DFT results

Al2TeSe4 (I4/m) was studied in r²SCAN, where its directional harmonic mean hole mass ⟨1/mh*⟩⁻¹ equals 0.951 m_0.